First-principles data

We ran r2SCAN on Y₃InN₂ (P6₃/mmc) and found that its r2SCAN resistivity of a square wire of width 8 nm at 300 K, including any spin-orbit correction is 35.9 uOhm cm, its electron transport relaxation time τ_tr at 300 K (Drude model, r2SCAN, incl. any SOC correction) is 9.2 fs, its Ziman resistivity ρ_e-ph at T = 77 K (r²SCAN plus SOC correction, if any) is 6.90 uOhm cm, its ħω_p (r2SCAN, incl. any SOC correction) is 3.89 eV, its r2SCAN phonon-limited temperature coefficient of resistivity α at 300 K with any correction for spin-orbit coupling is 0.360 % per K and its r2SCAN electrical resistivity anisotropy ratio (max/min, including any SOC correction) is 16.02.